DFT (LDA) predicts that Pt2S2SeTe (space group P21/m) (at 1 GPa) has a near-Fermi-level density of states (DOS, window half-width ≈ 0.4 eV) of 0.275 states/eV per atom.